Sn2Si3Ge3 (space group Cm); PET-OMat-S (machine-learned potential); bulk modulus: 58 GPa
LiAg4F5 (space group I4/m); SevenNet-0+D3(BJ) (machine-learned potential) (remark: doubtful: the cell is unstable against strain in DFT); bulk modulus: 45 GPa
V2MoIr (space group P4/mmm); MACE-MPA-0 (machine-learned potential); bulk modulus: 239 GPa
Zr2NiSb (space group Amm2); MACE-MPA-0 (machine-learned potential); bulk modulus: 124 GPa
Z-phase TaCrN (space group P4/nmm); HSE06; bulk modulus: 334 GPa
Cd2Zn3S3Se2 (space group R3m); PBEsol; bulk modulus: 63 GPa
HfNb2Si2C5 (space group R3m); PBEsol; bulk modulus: 190 GPa
LaRuC2 (space group Cmcm); PET-OMat-S (machine-learned potential); bulk modulus: 140 GPa